First-principles data

vdW-DF-cx predicts that a neutral N monovacancy (next to 3 Al and 1 Nb) in Nb<sub>3</sub>AlC<sub>2</sub>N<sub>2</sub> in P3m1 (32-atom host supercell) has a density of states within about 0.4 eV of the Fermi level of 0.501 states/eV per atom. r2SCAN gives HfTi<sub>3</sub>Al<sub>2</sub>C<sub>2</sub> in P3m1 a density of states within about 0.4 eV of the Fermi level of 0.351 states/eV per atom. PBEsol predicts that substitutional Mo on the Cr site in Cr<sub>2</sub>Mn<sub>3</sub>Al in P4/mmm (1 of 8 replaced) has a density of states within about 0.4 eV of the Fermi level of 0.868 states/eV per atom. SG4 gives Tl substituting for In (11-fold site) in Pd2In3 in P-3m1 (1 in 27) a density of states within about 0.4 eV of the Fermi level of 0.270 states/eV per atom. r2SCAN predicts that substitutional Li on the Mg site (9-fold site) in Mg<sub>4</sub>La<sub>3</sub>Sc in P4/mmm (25% Li doping) has a density of states within about 0.4 eV of the Fermi level of 1.049 states/eV per atom. OFR2 gives Si substituting for Ag in L12 Pt3Ag in Pm-3m (1 in 8) a density of states within about 0.4 eV of the Fermi level of 0.834 states/eV per atom. HSE06 predicts that La2Pt8P in Cm has a density of states within about 0.4 eV of the Fermi level of 0.353 states/eV per atom. r2SCAN gives Y<sub>6</sub>NiSn<sub>2</sub> in P-62m a density of states within about 0.4 eV of the Fermi level of 1.231 states/eV per atom. r2SCAN+D3(BJ)+SOC predicts that a neutral Ru monovacancy in Nb<sub>7</sub>Ru in I4/mmm (32-atom host supercell) has a density of states within about 0.4 eV of the Fermi level of 0.932 states/eV per atom. HSE06 predicts that neutral Mn on the Zn site in MnFe<sub>2</sub>ZnN in P4/mmm (30-atom host supercell) has a density of states within about 0.4 eV of the Fermi level of 0.240 states/eV per atom, a spin polarisation near the Fermi level of -54.67 %, a net spin moment of the cell of 55.57 μB and a largest spin moment on one atom of 4.008 μB. TM gives substitutional As on the S site (site 3 of 3) in Sn<sub>4</sub>S<sub>3</sub>Se<sub>3</sub>Te<sub>2</sub> in Pm (1 of 6 replaced) a density of states within about 0.4 eV of the Fermi level of 0.226 states/eV per atom. OFR2 gives substitutional Cu on the Rh site in Rh<sub>2</sub>Pd in I4/mmm (1 of 18 replaced) a density of states within about 0.4 eV of the Fermi level of 1.592 states/eV per atom. OFR2 predicts that neutral Nb on the Au site in NbAu<sub>2</sub> in I4/mmm (27-atom host supercell) has a density of states within about 0.4 eV of the Fermi level of 0.681 states/eV per atom. MVS gives a neutral Te monovacancy in La<sub>4</sub>SbAs<sub>2</sub>Te in P2/m (32-atom host supercell) a density of states within about 0.4 eV of the Fermi level of 0.392 states/eV per atom. rev-vdW-DF2 predicts that substitutional Ga on the Al site in Sr<sub>3</sub>HfAl<sub>2</sub>O<sub>9</sub> in P-3m1 (16.7% Ga doping) has a density of states within about 0.4 eV of the Fermi level of 0.595 states/eV per atom. TPSS gives neutral Cu on the Ir site in Mg<sub>4</sub>IrCu<sub>3</sub> in P4/mmm (32-atom host supercell) a density of states within about 0.4 eV of the Fermi level of 0.353 states/eV per atom. PBEsol predicts that MnRh<sub>2</sub>Sb in I4/mmm has a density of states within about 0.4 eV of the Fermi level of 0.460 states/eV per atom, a spin polarisation near the Fermi level of 7.61 % and a largest spin moment on one atom of 3.663 μB. PBEsol gives a neutral Si monovacancy (site 3 of 4) in Ti<sub>3</sub>Mo<sub>2</sub>Si<sub>3</sub> in Amm2 (32-atom host supercell) a density of states within about 0.4 eV of the Fermi level of 0.790 states/eV per atom. r2SCAN+SOC gives NiAu<sub>3</sub>As<sub>8</sub> in R-3 a density of states within about 0.4 eV of the Fermi level of 0.404 states/eV per atom. PBEsol predicts that HfZrIr<sub>6</sub>B in F-43m has a density of states within about 0.4 eV of the Fermi level of 0.372 states/eV per atom and an energy of mixing from Zr2Ir6B and Hf2Ir6B in the Fm-3m structure of 0.370 meV/atom. HSE06 predicts that Ti3Ru4Al in Pmmm has a density of states within about 0.4 eV of the Fermi level of 0.286 states/eV per atom. HSE06+D3(BJ) predicts that substitutional P on the S site (site 4 of 4) in VSn<sub>3</sub>S<sub>4</sub>Te<sub>4</sub> in P3m1 (1 of 12 replaced) has a density of states within about 0.4 eV of the Fermi level of 0.237 states/eV per atom, a spin polarisation near the Fermi level of 17.10 %, a net spin moment of the cell of 4.585 μB and a largest spin moment on one atom of 1.916 μB. mBEEF predicts that CaRhN in P4<sub>2</sub>/mmc has a density of states within about 0.4 eV of the Fermi level of 0.396 states/eV per atom. r2SCAN+SOC gives ScNiAl<sub>4</sub> in P2<sub>1</sub>/m a density of states within about 0.4 eV of the Fermi level of 0.302 states/eV per atom.